DFT results

tetragonal TiMoSn (I4/mmm); r2SCAN; density of states N(E) averaged over approximately E<sub>F</sub> ± 0.2 eV: 0.735 states/eV per atom
tetragonal MgLaPd<sub>2</sub>Zn (I-4m2), (100) slab, 4.0 Å film; r2SCAN (remark: doubtful); density of states N(E) averaged over approximately E<sub>F</sub> ± 0.2 eV: 0.495 states/eV per atom
monoclinic Nb<sub>2</sub>WS<sub>5</sub>Se (Cm), 2D sheet, 2 layers; HSE06+D3(BJ); density of states N(E) averaged over approximately E<sub>F</sub> ± 0.2 eV: 0.478 states/eV per atom
tetragonal Zr<sub>5</sub>C<sub>2</sub>N<sub>3</sub> (I4/mmm), (110) slab, 6.9 Å film; LDA; density of states N(E) averaged over approximately E<sub>F</sub> ± 0.2 eV: 0.272 states/eV per atom
orthorhombic Hf<sub>2</sub>Zr<sub>2</sub>NbN<sub>5</sub> (Imm2); r2SCAN; density of states N(E) averaged over approximately E<sub>F</sub> ± 0.2 eV: 0.361 states/eV per atom; Voigt–Reuss–Hill shear modulus: 154.7 GPa; E<sub>VRH</sub>: 391.2 GPa; Voigt-Reuss-Hill Poisson ratio ν<sub>VRH</sub>: 0.265; v<sub>L</sub> (polycrystal): 6.939 km/s; polycrystalline transverse sound velocity: 3.924 km/s
tetragonal TiPd<sub>3</sub> (I4/mmm); r2SCAN-L; density of states N(E) averaged over approximately E<sub>F</sub> ± 0.2 eV: 0.511 states/eV per atom; average Fermi velocity: 3.612 10⁵ m/s
NiAu<sub>2</sub>In, (100)-oriented film, about 8 Å thick ({110} on the underlying tetragonal axes), with Sn for the outermost In; r2SCAN (remark: doubtful); density of states N(E) averaged over approximately E<sub>F</sub> ± 0.2 eV: 0.449 states/eV per atom
rhombohedral BaTiH<sub>4</sub> (R-3m); HSE06; density of states N(E) averaged over approximately E<sub>F</sub> ± 0.2 eV: 0.301 states/eV per atom
MoNiB<sub>2</sub>, (001)-oriented film, about 13 Å thick (on the ordered crystal's own axes); TM; density of states N(E) averaged over approximately E<sub>F</sub> ± 0.2 eV: 0.313 states/eV per atom
Sr2ZnGa2 (C2/m); PBEsol; density of states N(E) averaged over approximately E<sub>F</sub> ± 0.2 eV: 0.636 states/eV per atom; Voigt–Reuss–Hill shear modulus: 22.00 GPa; E<sub>VRH</sub>: 55.46 GPa; Voigt-Reuss-Hill Poisson ratio ν<sub>VRH</sub>: 0.261; v<sub>L</sub> (polycrystal): 3.695 km/s; polycrystalline transverse sound velocity: 2.102 km/s
tetragonal TaRu<sub>5</sub>Si<sub>4</sub> (P4/mmm), (110) slab, 6.2 Å film; r2SCAN; density of states N(E) averaged over approximately E<sub>F</sub> ± 0.2 eV: 0.418 states/eV per atom
Ru3PtGa4 (R-3m), (10-10) surface, 6.1 Å film; r2SCAN; density of states N(E) averaged over approximately E<sub>F</sub> ± 0.2 eV: 0.717 states/eV per atom